DFT results

| Formula | Case | Functional | Remark | Result |
|---|---|---|---|---|
| β-Si3N4(0001) with 6.0 OH/nm² and 6.0 NH/nm² | reaction O-H* + Hf(OtBu)4 → O-Hf(OtBu)3* + tBuOH (Hf(OtBu)4 = tetrakis(tert-butoxo)hafnium), slab cell with a surface area of 1.50 nm² | r²SCAN+rVV10 | this method missed its lab check on barriers; the slab has a lower form | activation barrier from the adsorbed state 0.33 eV; TS energy relative to separated reactants -0.75 eV |
| m-HfO2(-111) surface with mixed hydroxylation, 2.3 bridging and 2.3 terminal OH per nm² | reaction O-H* + Si2Cl6 → O-Si(SiCl3)Cl2* + HCl (first ligand exchange; SiCl3 = trichlorosilyl), lateral cell area of 1.31 nm² | HSE06-D3(BJ)//r²SCAN+rVV10 | r2SCAN+rVV10 missed its lab check on barriers; a higher saddle may lie on the way; the saddle may be that of another motion | E_a from an intermediate 0.88 eV; transition state energy with respect to the isolated reactants -1.67 eV; reverse reaction barrier measured from an intermediate 1.55 eV; overall reaction barrier, maximum energy rise from any state to a subsequent state, including product desorption 1.39 eV |
| α-cristobalite SiO2(101) slab with 4.9 single Si–OH groups per square nanometer of surface | reaction O-H* + GeMe4 → O-GeMe3* + CH4 (first ligand exchange), lateral cell size 1.63 nm² | HSE06-D3(BJ)//r²SCAN+rVV10 | r2SCAN+rVV10 missed its lab check on barriers | activation energy from the adsorbed state 1.72 eV; E_TS relative to the separated reactants 1.21 eV; reverse energy barrier from the product state before desorption 2.56 eV; effective barrier with desorption included (largest climb from any state to a later one along the reaction path) 1.72 eV |
| TiN(100) (clean surface) | reaction IMe → C5H7N2* + H* (by C-H scission, on the surface's metal atoms; IMe = 1,3-dimethylimidazol-2-ylidene), slab cell with a surface area of 1.16 nm² | rev-vdW-DF2//r²SCAN+rVV10 | r2SCAN+rVV10 missed its lab check on barriers | activation barrier from the adsorbed state 1.49 eV; TS energy relative to separated reactants 0.08 eV |
| otherwise H-covered diamond(001)-2×1 | reaction H(g) + CH3* → CH2* + H2(g) (abstraction by a radical) at a surface C atom, H adsorbed on a neighbouring C atom, 1.01 nm² slab cell | HSE06-D3(BJ)//r²SCAN+rVV10 | r2SCAN+rVV10 missed its lab check on barriers | activation energy from the adsorbed state 0.29 eV; transition state energy with respect to the isolated reactants 0.29 eV; energy barrier of the reverse surface reaction, from adsorbed products 0.48 eV; overall reaction barrier, maximum energy rise from any state to a subsequent state, including product desorption 0.29 eV |
| MgF2(110) | ligand transfer F* + SiCl2(CH3)2 → Cl* + SiFCl(CH3)2, which hands Cl to a top Mg atom (originally bonded to 5 F), 1.58 nm² cell | RPBE//r²SCAN+rVV10 | r2SCAN+rVV10 missed its lab check on barriers | activation energy from the adsorbed state 0.92 eV; TS energy relative to separated reactants 0.89 eV; transition-state energy relative to the adsorbed products 0.48 eV |
| hydroxylated β-Ga2O3(010) with 5.8 terminal and 5.8 bridging OH/nm² | reaction O-H* + SnMe(NMe2)3 → O-SnMe(NMe2)2* + HNMe2 (first ligand exchange), lateral cell area of 1.37 nm² | HSE06-D3(BJ)//r²SCAN+rVV10 | r2SCAN+rVV10 missed its lab check on barriers; a barrierless path may exist | activation energy from the adsorbed state 0.40 eV; transition state energy with respect to the isolated reactants -0.85 eV; energy barrier of the reverse surface reaction, from adsorbed products 0.88 eV; overall reaction barrier, maximum energy rise from any state to a subsequent state, including product desorption 0.97 eV |
| hydrogen-passivated Ge(100)-2×1 surface with one hydrogen atom on each dimer atom | etch step (*Ge)2(*GeH)GeH + H2O(g) → (*Ge)2GeH(OH) + *GeH2 (H2O breaking the Ge-Ge dimer bond), 1.28 nm² slab model | HSE06-D3(BJ)//r²SCAN+rVV10 with a ωB97M-V cluster correction | r2SCAN+rVV10 missed its lab check on barriers | activation energy from the adsorbed state 1.45 eV; barrier height relative to the separated reactants 1.26 eV; reverse barrier 1.23 eV; overall activation barrier ΔE‡ (largest uphill difference between any state and a subsequent one) 1.45 eV |
| amorphous Al2O3 with 7.2 OH per nm² | reaction SiH3Me → SiH2Me* + H* (SiH3Me = methylsilane), 1.11 nm² cell | r²SCAN+rVV10 | this method missed its lab check on barriers; includes a surface proton's move; one patch of a glass that a learned potential made; the slab has a lower form | activation barrier from the adsorbed state 1.01 eV |
| adsorbate-free Si0.5Ge0.5(100) with p(2×2) dimer buckling | reaction SiH2Cl2 → SiH2Cl* + Cl*, slab cell with a surface area of 1.22 nm² | optB88-vdW//r²SCAN+rVV10 | r2SCAN+rVV10 missed its lab check on barriers; a lower path may exist; a lower, reacted state exists; one random arrangement of the alloy | activation barrier from the adsorbed state 0.25 eV |
| bare Ru(0001) | reaction Mo(MeCp)(CO)2(NO) → Mo(MeCp)(CO)(NO)* + CO* (Mo(MeCp)(CO)2(NO) = dicarbonyl(methylcyclopentadienyl)(nitrosyl)molybdenum), 1.01 nm² cell | optB88-vdW//r²SCAN+rVV10 | r2SCAN+rVV10 missed its lab check on barriers; a structure isn't fully relaxed | activation barrier from the adsorbed state 0.46 eV; TS energy relative to separated reactants -3.62 eV |
| hydroxylated bixbyite Y2O3(111), OH_br density = 3.1 nm⁻² (br = bridging) | reaction OH* + MeSO3H → O3SMe* + H2O (surface group's replacement), lateral cell area of 1.94 nm² | r²SCAN+rVV10 | not checked against measurements; a barrierless path may exist; a higher saddle may lie on the way; a lower path may exist; the product isn't quite the equation's; the saddle covers only a later part of the step; the saddle may be that of another motion | E_act, measured from the start of the reaction coordinate 0.01 eV; transition state energy with respect to the isolated reactants -1.85 eV; energy barrier of the reverse surface reaction, from adsorbed products 0.81 eV; overall reaction barrier, maximum energy rise from any state to a subsequent state, including product desorption 1.09 eV |
| W(110) surface covered by half a monolayer of oxygen on triply coordinated sites in a (2×1) pattern | reaction H2 → H* + H* (on the surface's metal atoms), slab cell with a surface area of 1.13 nm² | RPBE//r²SCAN+rVV10 | r2SCAN+rVV10 missed its lab check on barriers | activation barrier from the adsorbed state 0.23 eV; TS energy relative to separated reactants 0.25 eV |
| dimer-reconstructed Si(100)-(2×1) surface with each dimer atom capped by one Br | etch step (*Si)2(*SiBr)SiBr + H(g) → Si-H-Si, with the radical bridging the two atoms whose bond has parted (H• breaking the Si-Si back bond), A = 1.18 nm² per surface cell | rev-vdW-DF2//r²SCAN+rVV10 | r2SCAN+rVV10 missed its lab check on barriers; semilocal DFT tends to lower or remove radicals' barriers; the saddle covers only a later part of the step | transition-state energy relative to the initial state of the path 0.19 eV; TS energy relative to separated reactants -0.67 eV |
| H-covered (000-1) surface of GaN | reaction Al(CH3)3(g) + H* → Al(CH3)2* + CH4(g) (exchange with a surface group; the molecule's C atom bonds to the surface group's H atom, and the rest of the molecule stays on the surface) at a surface N atom, H coverage of 3/4 monolayer, surface supercell of 1.05 nm² | RPBE//r²SCAN+rVV10 | not checked against measurements | activation energy from the adsorbed state 1.28 eV; transition state energy with respect to the isolated reactants 0.31 eV; energy barrier of the reverse surface reaction, from adsorbed products 1.21 eV |
| (100)-oriented LiF surface | ligand transfer F* + Al(CH3)3 → CH3* + AlF(CH3)2, which hands CH3 to a top Li atom (originally bonded to 5 F), A = 1.18 nm² per surface cell | HSE06-D3(BJ)//r²SCAN+rVV10 | r2SCAN+rVV10 missed its lab check on barriers; a lower path may exist; no saddle was found; the ligand ends on another atom | activation energy from the adsorbed state 2.83 eV |
| NH2/H-terminated AlN(10-10), with one NH2 per surface Al and one H per surface N | reaction N-H* + N-AlCl2* → (N)2AlCl* + HCl (later ligand exchange; following N-H* + AlCl3 → N-AlCl2* + HCl; the grafted Al is bonded to one N and two NH2 of the surface), lateral cell area of 0.93 nm² | r²SCAN+rVV10 | this method missed its lab check on barriers; may be largely strain; other bonds change too; the saddle may be that of another motion | E_act 1.95 eV; energy barrier of the reverse surface reaction, from adsorbed products 0.37 eV; overall reaction barrier, maximum energy rise from any state to a subsequent state, including product desorption 3.19 eV |
| Cl-covered RuAl(110) (6.0 Cl/nm² on the terrace) | etch step *AlCl + *Cl → AlCl2(g) (the Al is an adatom, and takes Cl from the terrace), A = 1.00 nm² per surface cell | rev-vdW-DF2//r²SCAN+rVV10 | not checked against measurements; its electronic state is in doubt; r2SCAN+rVV10's magnetism here may be an artefact | E_act 0.22 eV; transition-state energy relative to the adsorbed products 0.12 eV |
| clean (110) facet of Mo | reaction C2H5S* → C2H4 + SH* at a full inhibitor layer of ethanethiol (bound by EtSH → C2H5S* + ½ H2; 5.9 per nm²), slab cell with a surface area of 1.54 nm² | rev-vdW-DF2//r²SCAN+rVV10 | r2SCAN+rVV10 missed its lab check on layers' densities and losses | ΔE‡ 1.32 eV; reaction energy before product desorption 1.09 eV; reaction energy ΔE, products fully separated 1.33 eV; energy required to desorb the gaseous product 0.24 eV |
| 4H-SiC(0001), with one H on each top Si atom | etch step (*C)3SiH + HF(g) + H2O(g) → (*C)3SiF + H2(g) + H2O(g) (HF replacing H, with H2O as the proton's relay), 0.98 nm² cell | HSE06-D3(BJ)//r²SCAN+rVV10 with a ωB97M-V cluster correction | r2SCAN+rVV10 missed its lab check on barriers; on the hexagonally stacked one of this polytype's two terraces | activation energy from the adsorbed state 1.55 eV; barrier height relative to the separated reactants 0.95 eV; backward activation energy E_a,b (adsorbed products as reference) 2.49 eV |
| clean (111) facet of Cu | reaction [CH2O3S]H* + RuO4 → [CH2O3S]ORuO2(OH)* at a full inhibitor layer of methanesulfonic acid (bound by MeSO3H → CH3SO3* + ½ H2; 5.4 per nm²), slab cell with a surface area of 1.48 nm² | optB88-vdW//r²SCAN+rVV10 | not checked against measurements; an unconfirmed saddle; the adsorbed precursor is ionized, so this holds only at about one per cell; the reference layer relaxed to a lower form | activation barrier from the adsorbed state 1.52 eV |
| amorphous SiOCN with 11 at.% H (Si40O40N18C10H14 model) | reaction Si-N + HCl → Si-Cl + H-N of one molecule with one Si-N bond, for the bond with the lowest-energy transition state found | PBE0-D3(BJ) on r²SCAN+rVV10 geometries | barely checked against measurements; the glass is a bond-switching model; probably about 0.2 eV too low, to judge by coupled cluster on molecules; the attacked bond doesn't fully break | reaction barrier measured from the molecule's most stable state beside the bond 0.08 eV |
| α-AlF3(01-12) at its sixfold site | ligand transfer F* + AlCl(CH3)2 → Cl* + AlF(CH3)2, which hands Cl to a top Al atom (originally bonded to 6 F), 1.92 nm² cell | RPBE//r²SCAN+rVV10 | r2SCAN+rVV10 missed its lab check on barriers; a higher saddle may lie on the way; a lower path may exist | activation energy from the adsorbed state 1.22 eV; TS energy relative to separated reactants 0.20 eV; transition-state energy relative to the adsorbed products 1.53 eV; overall activation energy with desorption included, taken as the largest climb from any state to a later one 1.54 eV |
| otherwise clean Ge(001)-2×1 with one Sn atom as the first atom's dimer partner | reaction Cl* + H* → HCl(g) (recombinative desorption) at neighbouring atoms of two dimers in one row (Ge-Cl and Ge-H), lateral cell area of 2.56 nm² | rev-vdW-DF2//r²SCAN+rVV10 | r2SCAN+rVV10 missed its lab check on barriers | E_act 1.18 eV; energy barrier of the reverse surface reaction, from adsorbed products 0.04 eV; overall reaction barrier, maximum energy rise from any state to a subsequent state, including product desorption 1.48 eV |